Simulation summary

Hf3CoAl3Ge2 [P-62m] by r²SCAN → hafnium 5d density of states at the Fermi energy per eV per hafnium atom 0.70, cobalt 3d density of states at the Fermi energy per eV per cobalt atom 0.48, aluminum 3p density of states at the Fermi energy per eV per aluminum atom 0.11, germanium 4s density of states at the Fermi energy per eV per germanium atom 0.007, germanium 4p density of states at the Fermi energy per eV per germanium atom 0.058
Mn1 O8 P2 Zn2 [#14] by r2SCAN+U → density of states effective mass for electrons 0.47 mₑ, effective density of states for electrons at T = 300 K 8.1e+18 cm⁻³, energy separation to the next conduction band of the same spin 1.83 eV, valence-band hole effective mass 29 mₑ, density of states effective mass of holes 17 mₑ, effective density of states in the valence band at 300 K 1.7e+21 cm⁻³
Mo6 Ni1 Te8 [#1] by HSE06 → theoretical band gap including spin-orbit coupling 0.00 eV
Pt3 Y1 Zn2 [#191] by r²SCAN → imaginary part of the interband dielectric function at 3 eV 7.2, imaginary part of the interband dielectric function at 5 eV 6.5